{"compound": "amorphous 2:1:1 indium-gallium-zinc oxide", "system": "In atom (bonded to 4 O and 1 H; to 5 O without the defect; 1.80 Å from the defect) at an O vacancy holding two H (charge +2; as one H on metal and a hydroxyl; the missing O was bonded to 1 In, 1 Ga and 2 Zn; nearest metals In at 1.8 Å, Zn at 2.0 Å, Zn at 2.2 Å, Ga at 2.4 Å and Zn at 3.6 Å)", "method": "HSE06 on r2SCAN geometries", "remark": "such values missed their lab check, which had only other elements; a learned potential made the glass", "quadrupole coupling C_Q of ¹¹⁵In [MHz]": 112}
{"compound": "Hf0.5Zr0.5O2/SiO2 on Si(001)", "system": "O atom (bonded to 3 Zr at 2.12 to 2.35 Å and 1 Hf at 2.19 Å; 4.0 Å into the amorphous Hf0.5Zr0.5O2 from the SiO2/Hf0.5Zr0.5O2 interface nearest the channel's upper face) in a stack", "method": "hybrid DFT (HSE06)", "remark": "one small model of the interface", "intrinsic-atomic-orbital (IAO) charge of O (ground state) [e]": -0.80}